AlNi₇ (Fm3̄m, no. 225); r2SCAN; elastic constant (C11): 270 GPa; elastic constant (C12): 158 GPa; elastic constant (C44): 142 GPa
rock-salt HLi; r2SCAN; elastic constant (C11): 83.6 GPa; elastic constant (C12): 12.6 GPa; elastic constant (C44): 51.7 GPa [observed: C11 = 66.8 GPa (single crystal, 298 K, 7Li isotope, adiabatic), C12 = 14.85 GPa (single crystal, 298 K, natural Li isotopes, adiabatic), C44 = 46.37 GPa (B1, single crystal, 298 K)]
Ca₂CeP₄Th (P2/m, no. 10); r2SCAN+rVV10; elastic constant (C46): 11.6 GPa
NbO₄RbSr (P2₁/m, no. 11); r2SCAN; theoretical band gap: 4.73 eV
YFeO3 (P63cm); r2SCAN+U; nearest neighbours (Fe–O): 1.92 Å; nearest neighbours (Y–O): 2.26 Å
Te₂Tm (P4/nmm, no. 129); r2SCAN+rVV10; states at the Fermi level per eV per atom of its element (Tm 5d): 0.078; states at the Fermi level per eV per atom of its element (Te 5s): 0.011; states at the Fermi level per eV per atom of its element (Te 5p): 0.17
AlIrNiZr (F4̄3m, no. 216); r2SCAN; net moment: 0.00 μB per atom
fergusonite LaNbO₄ (C2/c, no. 15); r2SCAN; quadrupole coupling size (Nb): 81.2 MHz; highest NQR line (Nb): 13.5 MHz
NaVTeO5 (P21/c); r2SCAN; mean Bader charge (Na): 0.91 e; mean Bader charge (V): 2.24 e; mean Bader charge (Te): 2.47 e; mean Bader charge (O): -1.12 e
IrV2Te6 (C2/m); r2SCAN; plasma frequency: 1.37 eV; rms Fermi velocity: 3.05 ×10⁵ m/s; resistivity times mean free path: 86.4 ×10⁻¹⁶ Ω m²; lowest plasma frequency: 0.57 eV; highest plasma frequency: 1.86 eV; resistivity times mean free path along best axis: 45.8 ×10⁻¹⁶ Ω m²
C₁₃H₁₇FO₂ (C2, no. 5); r2SCAN+rVV10; electron density of states mass: 5.4 m_e; effective density of conduction states at 300 K: 3.2e+20 per cm³; distance to the next conduction band: 0.09 eV; hole density of states mass: 16 m_e; effective density of valence states at 300 K: 1.6e+21 per cm³; distance to the next valence band: 0.00 eV
LiPdZr (P4/nmm, no. 129); r2SCAN; states at the Fermi level: 0.38 per eV per atom